Calculated properties

NaAg2NbS4 (I-42m); LDA; formation energy: -0.7 eV/atom
K2TeOF4 (Cmcm); r2SCAN; formation energy: -2.5 eV/atom